DFT results

compound & space group & case & theory & result \\
\hline
Ta$_{3}$Sc$_{2}$Zn & #123 & - & hybrid DFT (HSE06) & density of states within about 0.2 eV of the Fermi energy 0.753 states/eV per atom \\
In$_{2}$H$_{2}$IBr$_{3}$ & #156 & - & MS2 & density of states within about 0.2 eV of the Fermi energy 0.166 states/eV per atom \\
TaPtS3Se & P3m1 & - & SCAN+rVV10 & density of states within about 0.2 eV of the Fermi energy 0.627 states/eV per atom \\
La$_{2}$ZnSi & #38 & - & BEEF-vdW & density of states within about 0.2 eV of the Fermi energy 0.963 states/eV per atom; mean Fermi velocity ⟨v$_{F}$⟩ 2.125 10⁵ m/s \\
LaY3Sb2Se2 & Pm & -1.5% biaxial strain in the (100) plane & hybrid DFT (HSE06) & density of states within about 0.2 eV of the Fermi energy 0.323 states/eV per atom; strain energy per atom 4.121 meV per atom; direction-averaged in-plane stress σ$_{ip}$ (positive for tension) -1.599 GPa \\
Mg$_{4}$Ag$_{3}$Ga & #123 & - & DFT (r2SCAN) & density of states within about 0.2 eV of the Fermi energy 0.257 states/eV per atom \\
ZrNiCuAl & #216 & - & DFT (PBEsol) & density of states within about 0.2 eV of the Fermi energy 0.445 states/eV per atom; mean Fermi velocity ⟨v$_{F}$⟩ 3.763 10⁵ m/s; G$_{H}$ 51.71 GPa; modulus of elasticity (Hill average) 139.6 GPa; C$_{11}$ 206.6 GPa; C$_{12}$ 129.2 GPa \\
TaVFe$_{4}$Ga$_{2}$ & #139 & - & DFT (LDA) & density of states within about 0.2 eV of the Fermi energy 0.291 states/eV per atom \\
CuAsSe & P-3m1 & - & DFT (PBEsol) & density of states within about 0.2 eV of the Fermi energy 0.300 states/eV per atom; direction-averaged Drude plasma frequency 3.402 eV; in-plane Drude plasma frequency 3.466 eV; Drude plasma energy ħω_p along the c axis 3.272 eV; direction-averaged ρλ 24.33 10⁻¹⁶ Ω m²; ρλ perpendicular to the c-axis 23.02 10⁻¹⁶ Ω m² \\
Pb$_{2}$Ge$_{3}$ & #12 & - & SOGGA & density of states within about 0.2 eV of the Fermi energy 0.172 states/eV per atom \\
Ca2Rh3As & R-3m & +0.5% biaxial strain in the (0001) plane & HSE12s & density of states within about 0.2 eV of the Fermi energy 0.391 states/eV per atom; strain energy per atom 0.593 meV per atom; direction-averaged in-plane stress σ$_{ip}$ (positive for tension) 1.012 GPa \\
TbRu2B2 & I4/mmm & -1.5% [110] uniaxial strain & DFT (r2SCAN) & density of states within about 0.2 eV of the Fermi energy 1.248 states/eV per atom; near-E$_{F}$ spin polarization -61.10 %; maximum site-projected spin moment 6.006 μ_B \\